Simulation summary

Crystal, Symmetry, Case, Method, Remark, Result
Na2Nb4O11, R-3c, -, DFT-r2SCAN, -, net magnetic moment μ 0.00 μB per atom
La9O20, No. 12, -, DFT-r2SCAN, -, Wulff area fraction of the main facet family 94 %
RhCaO3, No. 12, -, DFT-r2SCAN, the magnetic order is undecided, "largest site-resolved magnetic moment 0.47 μ_B; saturation magnetisation μ_0M_s 0.17 T; abs((N_↑ − N_↓)/(N_↑ + N_↓)) at E_F 100 %; lowest energy among non-FM spin configurations, referenced to FM 0.0 meV per magnetic atom"
SnCd8Mg7Si16P32, No. 3, -, DFT-r2SCAN, -, "electron effective mass in the lightest direction 0.31 m_0; electron effective mass in the heaviest direction 0.61 m_0; energy of the next band above the CBM at the same k-point, relative to the CBM 0.43 eV; closest approach in energy of the next band to the lowest conduction band in the vicinity of the CBM 0.21 eV; energy of the lowest opposite-spin conduction state above the conduction band minimum 0.00 eV; smallest principal effective mass of holes 0.39 m_0"
Zr8Si7Te9, No. 115, -, r²SCAN+rVV10, -, cell volume per atom 23.0 Å³/atom
Mn3Pt4Al, P4/mmm, -, DFT-r2SCAN, -, incompressibility 186 GPa
antifluorite potassium oxide, -, -, r²SCAN+rVV10, -, rigidity modulus 16 GPa; Young's modulus E 40 GPa
AlLaCaGeO6, No. 146, -, DFT-r2SCAN, -, theoretical density 5.82 g/cm³; energy relative to competing phases 46 meV atom⁻¹; atomisation energy per atom 6.10 eV atom⁻¹
Ga3Zr4Si4, No. 63, -, DFT-r2SCAN, -, net magnetic moment μ 0.00 μB per atom
Ta2Al2KRbO6F6, No. 8, -, DFT-r2SCAN, -, net magnetic moment μ 0.00 μB per atom
Zn2InAlAs2S2, P21, (111) surface, DFT-r2SCAN, -, surface energy σ 0.58 J/m2
Sn2ZnCdO6, No. 26, -, "the study of doping limits (r²SCAN, against HSE06's band edges)", -, n-type doping limit below the CBM -1.02 eV; p-type Fermi-level pinning energy above the valence-band maximum 2.01 eV
GeV2O7, No. 12, -, DFT-HSE06, -, calculated smallest direct gap 1.65 eV; calculated band gap with SOC 1.48 eV
Hf3V2Si3, P63/mcm, -, DFT-r2SCAN, -, ΔH_f -0.80 eV atom⁻¹
Cu3Li(10-11) surface, No. 194, -, DFT-r2SCAN, -, surface energy σ 1.28 J/m2
Si2O3Se, No. 8, -, r²SCAN+rVV10, -, ΔH_f -2.29 eV atom⁻¹